DFT results

[r2SCAN meta-GGA] V₃B₂P₂ in P6₃/mmc, ISPIN = 1: density ρ = 5.22 g cm⁻³, cohesive energy = 5.60 eV atom⁻¹, N(E_F) = 0.34 per eV per atom
[GGA-PBE] ZnNiMn2O6 in R3: theoretical direct band gap = 1.09 eV
[r2SCAN+rVV10] Cs4ZnSbCl3 in P4/nmm: density ρ = 3.92 g cm⁻³, energy relative to competing phases = 51 meV per atom, cohesive energy = 2.96 eV atom⁻¹, N(E_F) = 0.05 per eV per atom
[GGA-PBE] ferberite (ferrous tungstate) in P2/c: magnetization M = 0.0 μB/atom
[r2SCAN meta-GGA] CaRhF₇ in P2₁: density ρ = 3.49 g cm⁻³, energy relative to competing phases = 7 meV per atom, cohesive energy = 3.96 eV atom⁻¹
[HSE06 hybrid DFT] CuMnF₄ in I4/mcm: highest magnetic moment on any atom = 4.42 μB, saturation magnetization = 0.68 T
[r2SCAN+U] Cs₅Tl₂Mn₂F₁₁ in Amm2: density ρ = 5.34 g cm⁻³
[PBEsol+DMFT at 600 K, paramagnetic] NaCl-type manganese mononitride, double counting: following, kelvin: 600: DMFT gap in the paramagnetic phase = 0.0 eV, largest long-lived local moment of the paramagnet along a single axis from dynamical mean-field theory = 3.7 μB, max. local √⟨m_z²⟩ (DMFT) = 3.89 μB